Simulation summary

Within DFT (r2SCAN), tetragonal Sc2MgCu2 (space group P4/mbm) is found to have a C11 of 112 GPa, a C12 of 68.1 GPa, a C13 of 62.3 GPa, a C33 of 104 GPa, a C44 of 17.3 GPa and a C66 of 31.0 GPa. Within r2SCAN+rVV10, rhombohedral Fr2O (space group R-3m) is found to have a mean atomic volume of 34.6 A^3/atom. monoclinic K3Cu3Ta2Se8 (space group C2/c) was studied in r2SCAN with spin–orbit coupling, where its VB spin splitting equals 0.00 meV, its valence-band spin-splitting coefficient α equals 0.00 eV Å, its spin-orbit-induced spin splitting in the conduction band equals 0.00 meV and its k-linear conduction-band spin-splitting coefficient equals 0.00 eV Å. Within DFT (r2SCAN), MnV4S8 (space group C2/m) is found to have an effective hole mass parallel to b of 3.3 mₑ, an effective mass of holes at 2° to the c-axis of 9.2 mₑ and a hole effective mass at 2° from the a* axis of 14 mₑ.